When V2MoAl (space group Ama2) is calculated with BEEF-vdW, the volume is 14.4 Å³/atom.
When Ga substituting for Au in BaAu4Bi (space group F-43m) (1 in 16) is calculated with GGA-PBEsol, the substitution energy is -0.11 eV.
We ran AM05 on a (10-10) film of Sc2FeCo3 (about 8 Å thick (on the ordered crystal's own axes), with Nb for the outermost Sc) and found that its density of states within about 0.2 eV of the Fermi level is 1.524 states/eV per atom, its spin polarisation near the Fermi level is -23.31 % and its largest spin moment on one atom is 1.551 μB.
We ran HSE on Pb on the Pt site in Cr3Si-type Mo3Pt (1 of 8 replaced) and found that its density of states within about 0.4 eV of the Fermi level is 0.752 states/eV per atom.
When La substituting for Ti in TiGaF5 (space group C2/c) (1 in 4) is calculated with WC (remark: doubtful: it includes the strain energy of another functional's geometry), the substitution energy is -2.54 eV.
When SrCaAg6 (space group Pmm2) is calculated with r²SCAN, the formation energy is -0.18 eV/atom.
We ran optPBE-vdW on Ta substituting for Hf (site 2 of 2) in Hf2ZrTi3N6 (space group P3m1) (1 in 8) (remark: doubtful: the average over energy may be far from the value at the Fermi level itself, and can even change the other way) and found that its density of states within about 0.4 eV of the Fermi level is 0.342 states/eV per atom.
We ran r²SCAN on hafnium zirconium carbide (Hf4Zr3C7) (space group R3m) and found that its lattice constant a is 3.303 Å and its lattice constant c is 56.65 Å.
We ran SOGGA on Ti4Ag3AuZn8 intermetallic (space group I4/mmm) and found that its density of states within about 0.4 eV of the Fermi level is 0.914 states/eV per atom.
We ran r²SCAN on the (110) surface of KTlSe3 (space group Cmc21) (12.0 Å film) and found that its surface energy is 0.20 J/m2.
When Ga substituting for Al (site 3 of 4) in Ru4Cu3Al7 (space group P4/mmm) (14.3% Ga) is calculated with rev-vdW-DF2, the density of states within about 0.4 eV of the Fermi level is 0.360 states/eV per atom.
When IrNiSe4 (space group C2/m) is calculated with HSEsol, the density of states within about 0.4 eV of the Fermi level is 0.296 states/eV per atom.
We ran r²SCAN on tin germanide (Sn3Ge5) (space group Cm) and found that its lattice constant a is 15.80 Å, its lattice constant b is 4.242 Å and its lattice constant c is 7.347 Å.
When the (100) surface of Hf2Nb3TiC6 (space group C2/m) (9.5 Å film) is calculated with HSE, the calculated band gap is 0.00 eV.
We ran r²SCAN on NbW2 (space group P-3m1) and found that its lattice constant a is 4.529 Å, its lattice constant c is 5.561 Å, its density is 15.49 g/cm³, its mean distance to the nearest neighbour is 2.759 Å and its shortest distance between two atoms is 2.743 Å.
We ran MVS on a (001) slab of calcium chromium oxide (CaCrO3) (thickness t ≈ 8 Å) (remark: not the ground state) and found that its work function is 5.13 eV.
When the Sc4GeO8(110) surface (space group C2/m) (8.9 Å thick film) is calculated with HSE, the surface energy is 1.41 J/m2.
We ran r²SCAN on yttrium tin telluride (Y2SnTe4) (space group P-1) and found that its lattice constant a is 4.412 Å, its lattice constant b is 7.640 Å and its lattice constant c is 8.555 Å.
We ran r2SCAN+D3(BJ) on In4Se3S (space group Pm) and found that its electron effective mass is 0.13 m_e.
We ran DFT-LDA on Cd on the Cu site in calcium nickel copper boride (CaNi3CuB) (space group P6/mmm) (1 of 6 replaced) and found that its density of states within about 0.4 eV of the Fermi level is 0.385 states/eV per atom.
We ran r²SCAN on the (110) surface plane of ruthenium palladium arsenide (RuPdAs) (space group F-43m) (8.1 Å thick film) and found that its density of states within about 0.2 eV of the Fermi level is 0.574 states/eV per atom.
We ran sX-LDA on Fe on the Cr site (site 1 of 2) in chromium bismuth selenide (Cr4BiSe8) (space group R-3m) (1 of 8 replaced) and found that its net spin moment of the cell is 24.41 μB and its largest spin moment on one atom is 4.276 μB.
When a neutral vacancy on the Ba sublattice in barium iron cobalt phosphide (BaFeCoP2) (space group I-4m2) (25-atom supercell, referenced to the pure elements) is calculated with vdW-DF (remark: doubtful: it includes the strain energy of another functional's geometry), the formation energy is 2.05 eV.
When the (11-20) surface plane of Ni2AuSn2 intermetallic (space group P3m1) (8.5 Å thick film) is calculated with DFT-LDA, the density of states within about 0.2 eV of the Fermi level is 0.604 states/eV per atom.